DFT results

Calculations on ZrTi2VGe4 [No. 47] with DFT-PBEsol yield a ΔH_f of -0.45 eV/atom.
With MS2, we obtain for ordered TiTaSi1.5Ge0.5 [No. 6] (remark: doubtful: it includes the strain energy of another functional's geometry) a ΔH_f of -0.30 eV/atom.
With PBE+D3(BJ), we obtain for ordered Hg0.5Zn0.5Te0.5Se0.5 [No. 160] a ΔH_f of -0.26 eV/atom.
With PET-OMAD-S (machine-learned potential), we obtain for PtPdGe2 [No. 26] a ΔH_f of -0.52 eV/atom.